## step Al(CH$_3$)$_2$ClF* + ZrF$_3$* → Zr(CH$_3$)F$_3$* + Al(CH$_3$)ClF* on ZrAl$_3$(110) (D0_23 structure, Al-terminated)
r2SCAN+rVV10//rev-vdW-DF2 results
remark: the same calculation in rev-vdW-DF2 missed its lab check; the saddle is only one stage's, and another may be higher; the barrier may be too low, as DFT didn't follow the whole path; DFT didn't follow the whole path
energy barrier measured from the isolated adsorbed reactants: 0.88 eV

## F diffusion along the Σ7 (321)[-111] symmetric tilt grain boundary in bcc W
DFT (PBEsol) results
remark: the same calculation in r2SCAN missed its lab check
E$_{seg}$ relative to the most stable bulk W site (negative = bound): -3.07 eV

## 3C-gallium monophosphide, Cl-for-P substitution, N↑ − N↓ equivalent to 0 μB at q = +2 and 1 μB at q = +1
hybrid DFT (HSE06) results
remark: one charge is never the lowest (negative U)
total mass-weighted distortion ΔQ (+2/+1): 0.71 amu^½ Å
largest shift in atomic position between the relaxed +2 and +1 charge states: 0.03 Å

## arsenic vacancy (V_As) close to the interface of gallium-terminated GaAs(001) with Al$_2$O$_3$, depth 7.6 Å into GaAs from interface 1 (top cation-terminated GaAs(001)/Al$_2$O$_3$ interface), bonded to 4 Ga
hybrid DFT (HSE06) results
remark: one site in one model
net spin magnetic moment in charge state -1: 0.00 Bohr magnetons
d$_{min}$(Ga–Ga) across the vacancy, q = -1: 2.77 Å

## polar orthorhombic hafnium(IV) oxide [Pca2$_1$, No. 29], Ta-for-Hf substitution next to a Sc-for-Hf substitution, charge -1, spin 1/2, about C1 symmetry, nucleus: Hf with 7 O at 2.04 to 2.25 Å, 3.51 Å from the atom with the most spin
r2SCAN on HSE06 geometries results
remark: the electron may be partly the host's own
net unpaired spin inside the atomic Voronoi polyhedron: 0.005 electrons

## reaction MoCl$_4$* + SiI$_3$* → MoCl$_3$* + SiClI$_3$* on hexagonal MoSi$_2$(10$\bar{1}$1) with Si termination
optB88-vdW//rev-vdW-DF2 results
remark: this method puts whole depositions too far uphill; the surface itself rearranges; an adsorbate has partly split
Δ$_r$E for separately adsorbed species: 0.17 eV

## non-crystalline In-Ga oxide of metal composition In:Ga = 3:1, O atom (bonded to 3 In; to 4 In without the defect; 1.98 Å from the defect) at an O vacancy (charge +2; the missing O was bonded to 3 In; nearest metals In at 2.2 Å, In at 2.3 Å, In at 2.4 Å, Ga at 3.6 Å and Ga at 3.8 Å)
LAK on r2SCAN geometries results
remark: such values missed their lab check; a learned potential made the glass; includes a lasting rearrangement of the glass
nuclear quadrupole coupling constant C_Q of ¹⁷O: 5.97 MHz

## an O vacancy with added N near the interface of monoclinic HfO2(001) on amorphous SiO2, 1.5 Å into the monoclinic HfO2 from interface 1
DFT (r2SCAN) results
remark: one site in one model; not checked against measurements
dissociation energy for release of a free N atom, defect charge q = 0 in both initial and final states: 6.66 eV
dissociation energy for release of a free N atom, defect charge q = -1 in both initial and final states: 9.83 eV
binding energy (positive if bound) relative to a free N atom (Fermi level at the CBM of monoclinic HfO2): 9.80 eV

## the reaction RhCp(CO)2* → Rh(CO)2* + (Cp)* on Rh(111)
harmonic transition-state theory on rev-vdW-DF2 results
remark: this method missed its lab check on barriers; a ligand is bound by another atom than usual; it probably has a faster way to split; DFT didn't follow the whole path
log10 k$_b$ (s⁻¹ per site, unit coverages) at 300 °C: 2.5

## K atom inserted into amorphous Ta$_{39}$Al$_{14}$N$_{47}$, largest interstitial voids as initial sites, relaxed, arithmetic mean over sites
DFT (r2SCAN) results
remark: a learned potential made the glass
net atomic charge of K at its resting site from Bader analysis: 0.67 e
atoms-in-molecules (AIM) volume of K at its stable site: 13.8 Å3
magnetic moment of K at rest: 0 Bohr magnetons
d$_{NN}$ of K at its relaxed site: 2.50 Å

## (0001)-oriented α-Al$_2$O$_3$ with a hydroxylated surface (15.3 bridging OH sites/nm²), band of the symmetric C-H stretch of CH3 bonded to Al (2 modes per cell) at the reacting site after the step O-SiMe3* + AlMe3 → O-AlMe2* + SiMe4 (earlier: SiMe3(NMe2) binds at O-H and loses NMe2 as HNMe2), 1.4 nm² surface cell
DFT (PBEsol) results
remark: not checked against measurements; the product may have lower forms
IR intensity per cell from the dynamic dipole normal to the surface: 2.7 km/mol

## K atom inserted into amorphous HfSiO$_4$, total charge +1, E$_F$ halfway between the band edges, sample mean over cells with the metal at each cell's lowest-energy site
DFT (r2SCAN) results
remark: not checked against measurements; a learned potential made the glass; the glass settled further in some cells
incorporation energy with respect to bulk K: -3.08 eV
insertion energy relative to an isolated K atom: -3.93 eV

## reactant complex of the gas-phase reaction Al(CH3CH(CH3)O)(CH3)2 + SiCl(OSiH3)3 → Al(CH3CH(CH3)O)(CH3)Cl + Si(CH3)(OSiH3)3, singlet; second reactant: a molecular model of a chloride; surface modeled: silica
ωB97X-D3(BJ) results
length of the Al–C bond that is cleaved in the reaction: 1.95 Å
Al-C MBO (bond broken on reaction): 1.15
length of the Si–Cl bond that is cleaved in the reaction: 2.03 Å
Si-Cl MBO (bond broken on reaction): 1.20
separation of the aluminum and chlorine atoms between which the reaction forms a bond: 4.41 Å
Mayer bond index of the Al-Cl bond that the reaction creates: 0.00

## bilayer of BiTeBr (Te-Bi-Br from the bottom) on BiTeBr (Br-Bi-Te from the bottom) with its upper layer shifted 1/6 of the cell's long diagonal from AcB BcA stacking, sites lettered from the bottom, anions in capitals, AcB CaB is at 1/3
r2SCAN+rVV10 results
remark: not checked against measurements
energy relative to AcB CaB stacking: 67.27 meV per unit cell
vertical distance between the nearest atomic planes of adjacent layers: 3.787 Å
Δφ (electrostatic potential in vacuum, above minus below): -4.2 mV

## amorphous SiO$_2$ bearing 4.1 OH groups per square nanometer, C atom (in a molecule with no bond to the surface; bonded to 3 H and Si; one of 2 alike) of intact adsorbed SiMe2Cl2, θ = 0.69 nm⁻²
r2SCAN ΔSCF on r2SCAN+rVV10 geometries results
remark: not checked against measurements; one small patch, and a learned potential made the glass; the surface is metastable, as it has a lower form
core-level C 1s binding-energy shift (relative to C bonded to 3 H and Si in gaseous SiMe2Cl2): -0.59 eV
initial-state part of the C 1s shift (relative to C bonded to 3 H and Si in gaseous SiMe2Cl2): 0.05 eV
final-state (screening) part of the C 1s shift (relative to C bonded to 3 H and Si in gaseous SiMe2Cl2): -0.64 eV

## ferroelectric o-phase (Pca21) ZrO$_2$ (001) layer between two grounded Au (111) contacts, 8 cation layers thick, fcc Au strained to match the film, abrupt interfaces, single domain, polarization referenced to cubic fluorite
RPBE on r2SCAN+rVV10 geometries results
remark: not checked against measurements; an electrode reconstructed
electric field across the film thickness (negative when opposing the polarisation): 0.9 MV/cm